Q: What does r²SCAN give for K8ThMo6O24 (P-1)?
A: The electron effective mass m_n* (density of states) is 14 m_0, the effective density of states in the conduction band at 300 K is 1.4e+21 cm^-3, the energy separation between the two lowest conduction bands is 0.00 eV, the m_h* (DOS) is 18 m_0, the effective valence band density of states (300 K) is 2e+21 cm^-3 and the energy separation between the two highest valence bands is 0.00 eV.

Task: estimate the r²SCAN result for TlCr4VS8 (Cm).
Answer: electron effective mass m_n* (density of states) 12 m_0, effective density of states in the conduction band at 300 K 1e+21 cm^-3, energy offset of the next same-spin conduction band 0.29 eV, effective mass of a hole (m*_h) 4.6 m_0, m_h* (DOS) 6.8 m_0 and effective valence band density of states (300 K) 4.4e+20 cm^-3

Q: What does r²SCAN give for Cs3PdH7 (P4/mbm)?
A: The electron effective mass m_n* (density of states) is 0.84 m_0, the effective density of states in the conduction band at 300 K is 1.9e+19 cm^-3, the energy separation between the two lowest conduction bands is 0.33 eV, the effective mass of a hole (m*_h) is 0.82 m_0, the m_h* (DOS) is 0.79 m_0 and the effective valence band density of states (300 K) is 1.8e+19 cm^-3.

Q: What does r²SCAN give for LiYRuH6 (F-43m)?
A: The electron effective mass m_n* (density of states) is 1.4 m_0, the effective density of states in the conduction band at 300 K is 4.1e+19 cm^-3, the energy separation between the two lowest conduction bands is 1.58 eV, the effective mass of a hole (m*_h) is 13 m_0, the m_h* (DOS) is 35 m_0 and the effective valence band density of states (300 K) is 5.2e+21 cm^-3.

Task: estimate the r2SCAN+rVV10 result for S4Br2O15 (P1).
Answer: electron effective mass m_n* (density of states) 6.7 m_0, effective density of states in the conduction band at 300 K 4.3e+20 cm^-3, energy separation between the two lowest conduction bands 0.40 eV, effective mass of a hole (m*_h) 20 m_0, m_h* (DOS) 19 m_0 and effective valence band density of states (300 K) 2.1e+21 cm^-3

Task: estimate the r2SCAN+rVV10 result for Rb2NaTl3Br6 (C2/m).
Answer: electron effective mass m_n* (density of states) 0.45 m_0, effective density of states in the conduction band at 300 K 7.7e+18 cm^-3, energy separation between the two lowest conduction bands 0.84 eV, effective mass of a hole (m*_h) 2.6 m_0, m_h* (DOS) 3.6 m_0 and effective valence band density of states (300 K) 1.7e+20 cm^-3

Task: estimate the r²SCAN result for TlLaCr2O8 (P4/nnc).
Answer: electron effective mass m_n* (density of states) 3.7 m_0, effective density of states in the conduction band at 300 K 1.8e+20 cm^-3, energy separation between the two lowest conduction bands 0.00 eV, effective mass of a hole (m*_h) 3.7 m_0, m_h* (DOS) 8.6 m_0 and effective valence band density of states (300 K) 6.3e+20 cm^-3

Task: estimate the r2SCAN+rVV10 result for Ba4AgGaS6 (P21/c).
Answer: electron effective mass m_n* (density of states) 0.59 m_0, effective density of states in the conduction band at 300 K 1.1e+19 cm^-3, energy separation between the two lowest conduction bands 0.02 eV, effective mass of a hole (m*_h) 9.4 m_0, m_h* (DOS) 8.8 m_0 and effective valence band density of states (300 K) 6.5e+20 cm^-3